We ran r²SCAN on Cl2 F1 H1 K1 V1 (space group Pmmm, No. 47) and found that its net magnetic moment is 0.33 μB per atom.